Calculated properties

Sr2Bi2O5 (P21/c), neutral Bi-on-Sr antisite, 36-atom cell | r2SCAN+D3(BJ) | theoretical largest energy gap near the Fermi level 2.361 eV | theoretical energy gap between occupied and unoccupied states 0.000 eV
CuBO2 (I-42d), In substituting for B, 1 in 10 | TASK | theoretical largest energy gap near the Fermi level 0.603 eV | theoretical energy gap between occupied and unoccupied states 0.603 eV
triclinic Ga<sub>5</sub>Al<sub>2</sub>As<sub>5</sub>Sb<sub>2</sub> (No. 1) | HSE06 | theoretical largest energy gap near the Fermi level 1.339 eV | theoretical energy gap between occupied and unoccupied states 1.339 eV
monoclinic In<sub>2</sub>Ga<sub>2</sub>AlN<sub>5</sub> (No. 8), neutral nitrogen self-interstitial, calculated in a cell of 30 atoms | DSH (remark: doubtful) | theoretical largest energy gap near the Fermi level 0.771 eV
Mg3BN3 (P63/mmc), Zn substituting for Mg (4-fold site), 16.7% Zn | r2SCAN | theoretical largest energy gap near the Fermi level 1.495 eV | theoretical energy gap between occupied and unoccupied states 1.495 eV
karrooite (MgTi<sub>2</sub>O<sub>5</sub>) (No. 63), indium replacing titanium, 1 out of 12 | optPBE-vdW | theoretical largest energy gap near the Fermi level 2.534 eV | theoretical energy gap between occupied and unoccupied states 0.235 eV; vs observed: undoped MgTi2O5 (Cmcm): band gap 3.6 eV (298 K)
trigonal Mg<sub>4</sub>SnSiO<sub>8</sub> (No. 156) | GW (G₀W₀@r2SCAN) | theoretical largest energy gap near the Fermi level 5.739 eV | theoretical energy gap between occupied and unoccupied states 5.739 eV
Pb4Sn3Se7 (C2/m), Na substituting for Pb (site 2 of 2), 1 in 12 | HSE06 | theoretical largest energy gap near the Fermi level 0.355 eV | theoretical energy gap between occupied and unoccupied states 0.000 eV
monoclinic Cd<sub>2</sub>HgTe<sub>3</sub> (No. 9), aluminum replacing mercury, 1 out of 6 | r2SCAN | theoretical largest energy gap near the Fermi level 0.644 eV | theoretical energy gap between occupied and unoccupied states 0.000 eV
Ca2Nb2O7 (Fd-3m), Te substituting for Ca, 1 in 8 | r2SCAN0 (remark: doubtful) | theoretical largest energy gap near the Fermi level 2.192 eV; vs observed: undoped Ca2Nb2O7 (phase not stated): band gap 4.3 eV (powder)
monoclinic Pb<sub>3</sub>S<sub>2</sub>Te (No. 15), indium replacing lead (site 1 of 2), 1 out of 18 | r2SCAN+rVV10 | theoretical largest energy gap near the Fermi level 0.209 eV | theoretical energy gap between occupied and unoccupied states 0.000 eV
rhombohedral ScIn<sub>2</sub>CrO<sub>6</sub> (No. 146), tin replacing chromium, 1 out of 4 | HSE06 (remark: doubtful: the moment doesn't fit the electron count, so bands are partly filled on this k-mesh) | theoretical largest energy gap near the Fermi level 2.908 eV | theoretical energy gap between occupied and unoccupied states 0.000 eV | total spin moment per cell 9 Bohr magnetons | largest local spin magnetic moment μ<sub>spin</sub> 2.637 Bohr magnetons
monoclinic Ag<sub>4</sub>CdGe<sub>2</sub>S<sub>7</sub> (No. 9), bismuth replacing germanium (site 1 of 2), 1 out of 4 | HSE06 | theoretical largest energy gap near the Fermi level 1.596 eV | theoretical energy gap between occupied and unoccupied states 0.000 eV
tetragonal In<sub>2</sub>Al<sub>3</sub>P<sub>5</sub> (No. 119), tin replacing phosphorus (next to 4 In), 1 out of 25 | HSE06 | theoretical largest energy gap near the Fermi level 1.403 eV | theoretical energy gap between occupied and unoccupied states 0.000 eV | total spin moment per cell 1 Bohr magnetons | largest local spin magnetic moment μ<sub>spin</sub> 0.172 Bohr magnetons
Na5CuO2S (P4/mmm), Mg substituting for Cu, 1 in 4 | WC | theoretical largest energy gap near the Fermi level 0.852 eV | theoretical energy gap between occupied and unoccupied states 0.000 eV
orthorhombic Li<sub>3</sub>RhH<sub>4</sub> (No. 63), neutral hydrogen vacancy (site 2 of 2), calculated in a cell of 48 atoms | DD-r2SCANH | theoretical largest energy gap near the Fermi level 0.794 eV | theoretical energy gap between occupied and unoccupied states 0.794 eV | total spin moment per cell 1 Bohr magnetons